PBEsol on HSE06 bands + SOC run on MgO (Fm-3m), +4.5% shear strain between [110] and [001] finished: isotropic average of the electron mobility at room temperature = 291.1 cm² V⁻¹ s⁻¹ [observed: unstrained MgO (rocksalt, Fm-3m): electron mobility = 10 cm²/(V s) (300 K, Hall mobility)]
PBEsol on HSE06 bands + SOC run on B1 SrS, at p = 6 GPa finished: isotropic average of the electron mobility at room temperature = 82.97 cm² V⁻¹ s⁻¹, orientation-averaged mobility of holes at room temperature = 33.20 cm² V⁻¹ s⁻¹
PBEsol on HSE06 bands + SOC run on tetragonal MgZnO₂ (P4̄m2), under biaxial strain of -2% in the (100) plane finished: isotropic average of the electron mobility at room temperature = 176.0 cm² V⁻¹ s⁻¹, mean μe in the strained plane at room temperature = 166.5 cm² V⁻¹ s⁻¹, electron mobility μ⊥ (perpendicular to the strained plane, T = 300 K) = 195.0 cm² V⁻¹ s⁻¹
PBEsol on HSE06 bands + SOC run on ScGaN2 (R-3m), +1% biaxial strain in the (0001) plane finished: isotropic average of the electron mobility at room temperature = 255.8 cm² V⁻¹ s⁻¹, mean μe in the strained plane at room temperature = 248.8 cm² V⁻¹ s⁻¹, electron mobility μ⊥ (perpendicular to the strained plane, T = 300 K) = 269.8 cm² V⁻¹ s⁻¹, orientation-averaged mobility of holes at room temperature = 108.7 cm² V⁻¹ s⁻¹, average μh in the strain plane at room temperature = 45.09 cm² V⁻¹ s⁻¹, μh,⊥ (⊥ to strained plane, T = 300 K) = 236.0 cm² V⁻¹ s⁻¹
PBEsol on HSE06 bands + SOC run on trigonal InAlP₂ (P3m1), under biaxial strain of -1.6% in the (0001) plane finished: isotropic average of the electron mobility at room temperature = 177.2 cm² V⁻¹ s⁻¹, mean μe in the strained plane at room temperature = 168.3 cm² V⁻¹ s⁻¹, electron mobility μ⊥ (perpendicular to the strained plane, T = 300 K) = 195.2 cm² V⁻¹ s⁻¹, orientation-averaged mobility of holes at room temperature = 159.9 cm² V⁻¹ s⁻¹, average μh in the strain plane at room temperature = 202.2 cm² V⁻¹ s⁻¹, μh,⊥ (⊥ to strained plane, T = 300 K) = 75.48 cm² V⁻¹ s⁻¹ [observed: Al0.5In0.5P (alloy, F-43m): electron mobility = 400 cm²/(V s) (1e+17 carriers per cm³, 300 K, n-type, Se-doped)]
PBEsol on HSE06 bands + SOC run on tetragonal ScInN₂ (P4̄m2), under biaxial strain of -2% in the (001) plane finished: isotropic average of the electron mobility at room temperature = 537.9 cm² V⁻¹ s⁻¹, mean μe in the strained plane at room temperature = 571.3 cm² V⁻¹ s⁻¹, electron mobility μ⊥ (perpendicular to the strained plane, T = 300 K) = 471.2 cm² V⁻¹ s⁻¹, orientation-averaged mobility of holes at room temperature = 45.10 cm² V⁻¹ s⁻¹, average μh in the strain plane at room temperature = 40.12 cm² V⁻¹ s⁻¹, μh,⊥ (⊥ to strained plane, T = 300 K) = 55.06 cm² V⁻¹ s⁻¹
PBEsol on HSE06 bands + SOC run on trigonal GaBNP (P3m1) finished: isotropic average of the electron mobility at room temperature = 1012 cm² V⁻¹ s⁻¹, electron mobility in the ab plane at room temperature = 877.1 cm² V⁻¹ s⁻¹, 300 K electron mobility along the crystallographic c-axis = 1283 cm² V⁻¹ s⁻¹, mean μe in the strained plane at room temperature = 877.1 cm² V⁻¹ s⁻¹, electron mobility μ⊥ (perpendicular to the strained plane, T = 300 K) = 1283 cm² V⁻¹ s⁻¹, orientation-averaged mobility of holes at room temperature = 206.8 cm² V⁻¹ s⁻¹
PBEsol on HSE06 bands + SOC run on rhombohedral AlBP₂ (R3m), under biaxial strain of -1% in the (112̄0) plane (remark: doubtful) finished: isotropic average of the electron mobility at room temperature = 590.2 cm² V⁻¹ s⁻¹, mean μe in the strained plane at room temperature = 554.9 cm² V⁻¹ s⁻¹, orientation-averaged mobility of holes at room temperature = 394.9 cm² V⁻¹ s⁻¹, average μh in the strain plane at room temperature = 445.6 cm² V⁻¹ s⁻¹, μh,⊥ (⊥ to strained plane, T = 300 K) = 293.4 cm² V⁻¹ s⁻¹
PBEsol on HSE06 bands + SOC run on wurtzite GaN (P63mc), -1% biaxial strain in the (0001) plane finished: isotropic average of the electron mobility at room temperature = 1576 cm² V⁻¹ s⁻¹, mean μe in the strained plane at room temperature = 1594 cm² V⁻¹ s⁻¹, electron mobility μ⊥ (perpendicular to the strained plane, T = 300 K) = 1541 cm² V⁻¹ s⁻¹, orientation-averaged mobility of holes at room temperature = 69.97 cm² V⁻¹ s⁻¹, average μh in the strain plane at room temperature = 81.23 cm² V⁻¹ s⁻¹, μh,⊥ (⊥ to strained plane, T = 300 K) = 47.47 cm² V⁻¹ s⁻¹ [observed: unstrained GaN (wurtzite, P63mc): electron mobility = 1250 cm²/(V s), hole mobility = 30 cm²/(V s)]
PBEsol on HSE06 bands + SOC run on rhombohedral B₂PSb (R3m), under uniaxial strain of +1.5% in the [0001] direction finished: isotropic average of the electron mobility at room temperature = 514.5 cm² V⁻¹ s⁻¹, electron mobility along the stress direction at room temperature = 632.4 cm² V⁻¹ s⁻¹, electron mobility μe at room temperature averaged over directions normal to the stress axis = 455.6 cm² V⁻¹ s⁻¹
PBEsol on HSE06 bands + SOC run on BeZnS2 (P3m1), +2% uniaxial strain along [0001] finished: isotropic average of the electron mobility at room temperature = 74.52 cm² V⁻¹ s⁻¹, electron mobility along the stress direction at room temperature = 70.15 cm² V⁻¹ s⁻¹, electron mobility μe at room temperature averaged over directions normal to the stress axis = 76.71 cm² V⁻¹ s⁻¹, orientation-averaged mobility of holes at room temperature = 49.62 cm² V⁻¹ s⁻¹, hole mobility along the stress direction at room temperature = 31.43 cm² V⁻¹ s⁻¹, 300 K mobility of holes averaged over directions perpendicular to the stress = 58.71 cm² V⁻¹ s⁻¹
PBEsol on HSE06 bands + SOC run on rutile GeO2 (P42/mnm), +1.5% biaxial strain in the (100) plane finished: isotropic average of the electron mobility at room temperature = 440.2 cm² V⁻¹ s⁻¹, mean μe in the strained plane at room temperature = 477.4 cm² V⁻¹ s⁻¹, electron mobility μ⊥ (perpendicular to the strained plane, T = 300 K) = 365.9 cm² V⁻¹ s⁻¹
PBEsol on HSE06 bands + SOC run on rock-salt CaS (Fm-3m), +0.75% biaxial strain in the (001) plane finished: isotropic average of the electron mobility at room temperature = 76.18 cm² V⁻¹ s⁻¹, mean μe in the strained plane at room temperature = 78.01 cm² V⁻¹ s⁻¹, electron mobility μ⊥ (perpendicular to the strained plane, T = 300 K) = 72.51 cm² V⁻¹ s⁻¹
PBEsol on HSE06 bands + SOC run on rhombohedral KYS₂ (R3̄m), at p = 6 GPa finished: isotropic average of the electron mobility at room temperature = 59.45 cm² V⁻¹ s⁻¹, electron mobility in the ab plane at room temperature = 64.40 cm² V⁻¹ s⁻¹, 300 K electron mobility along the crystallographic c-axis = 49.55 cm² V⁻¹ s⁻¹, orientation-averaged mobility of holes at room temperature = 37.00 cm² V⁻¹ s⁻¹, μh in the basal plane at room temperature = 46.64 cm² V⁻¹ s⁻¹, μh along c at room temperature = 17.73 cm² V⁻¹ s⁻¹
PBEsol on HSE06 bands + SOC run on hexagonal ZnS, under biaxial strain of -2% in the (112̄0) plane finished: isotropic average of the electron mobility at room temperature = 466.4 cm² V⁻¹ s⁻¹, mean μe in the strained plane at room temperature = 455.5 cm² V⁻¹ s⁻¹, electron mobility μ⊥ (perpendicular to the strained plane, T = 300 K) = 488.1 cm² V⁻¹ s⁻¹, orientation-averaged mobility of holes at room temperature = 59.68 cm² V⁻¹ s⁻¹, average μh in the strain plane at room temperature = 69.82 cm² V⁻¹ s⁻¹, μh,⊥ (⊥ to strained plane, T = 300 K) = 39.40 cm² V⁻¹ s⁻¹ [observed: unstrained ZnS (phase not stated): electron mobility = 180 cm²/(V s) (298 K), hole mobility = 10 cm²/(V s) (300 K, high purity)]
PBEsol on HSE06 bands + SOC run on rhombohedral InGaN₂ (R3m), under uniaxial strain of -1.5% in the [0001] direction finished: isotropic average of the electron mobility at room temperature = 2440 cm² V⁻¹ s⁻¹, electron mobility along the stress direction at room temperature = 2544 cm² V⁻¹ s⁻¹, electron mobility μe at room temperature averaged over directions normal to the stress axis = 2388 cm² V⁻¹ s⁻¹, orientation-averaged mobility of holes at room temperature = 83.06 cm² V⁻¹ s⁻¹, hole mobility along the stress direction at room temperature = 35.23 cm² V⁻¹ s⁻¹, 300 K mobility of holes averaged over directions perpendicular to the stress = 107.0 cm² V⁻¹ s⁻¹